Computed values

With LDA, we obtain for monoclinic ordered W₀.₅Mo₀.₅Ge₂ (C2/m) a density of states within about 0.2 eV of the Fermi level of 0.260 states/eV per atom.